Calculated properties

trigonal ordered Zr0.5Ti0.5NbN2 (11-20) (space group P3m1, No. 156), film thickness 7.5 Å | r²SCAN | average nearest-neighbor distance ⟨dNN⟩: 2.082 Å | height difference between the highest and lowest nuclei in the film: 6.206 Å | shortest interatomic contact: 1.948 Å
Nb3Mo2Ru (space group Cmmm), (010) surface, 6.7 Å film | GGA-PBEsol | surface energy γ: 2.82 J/m²
Mg8La, (110) film, ~14 Å thick ({100} of the parent cubic lattice), outermost Mg replaced by In | GGA-PBEsol | average nearest-neighbor distance ⟨dNN⟩: 3.112 Å | height difference Δz between the highest and lowest atoms: 11.53 Å | distance from a substituted site to the nearest host atom in the film: 3.128 Å
rhombohedral SmTlTe2 (space group R-3m, No. 166) | MACE-MPA-0 (machine-learned potential) | volume per atom: 36.8 Å³/atom
rhombohedral RhTe6Br3 (space group R-3c, No. 167), Se substituting for Br (Se_Br), 1 out of 12 | GGA-PBEsol (remark: doubtful: the moment doesn't fit the electron count, so bands are partly filled on this k-mesh) | total magnetic moment per cell: 0.666 μ_B | maximum site-projected spin moment: 0.164 μ_B
rock-salt InSe (space group Fm-3m, No. 225), Sc substituting for In (Sc_In), 6.25% Sc doping | r²SCAN (remark: doubtful: the k-mesh, or the interpolation on it, may be too coarse) | DOS near EF (about ±0.4 eV): 0.404 states/eV per atom
La2Rh4ZnGe3 (space group C222), Si substituting for Ge (4-fold site), 1 in 9 | SevenNet-l3i5 (machine-learned potential) | substitution energy E_sub: -0.28 eV
tetragonal RuNi8 (space group I4/mmm, No. 139), neutral missing Ni atom (v_Ni) (next to 10 Ni and 2 Ru), Ni-rich environment, 27 atoms per supercell | MACE-MPA-0 (machine-learned potential) | ΔEf: 1.58 eV